Simulation summary

compound & space group & functional & remark & mean electron mass [electron masses] \\
\hline
LaScS3 & P3m1 & DFT-PBE & doubtful & 1.65 \\
Ga3AlIn2N6 & P31m & DFT-PBEsol & - & 0.14 \\